Task: estimate the PBEsol ΔSCF on r2SCAN+rVV10 geometries result for a C atom (in a molecule with no bond to the surface; bonded to 2 H, C and S) of intact adsorbed HexSH on amorphous SiO2 with 4.1 OH groups/nm² (coverage 0.69 × 10¹⁴ cm⁻²) (remark: its lab check passed, but had no case like this; one small patch, and a learned potential made the glass; the surface is metastable, as it has a lower form).
Answer: binding energy E_b of the carbon 1s level with respect to the vacuum level of the surface without adsorbates (calibrated to one measured line) 291.06 eV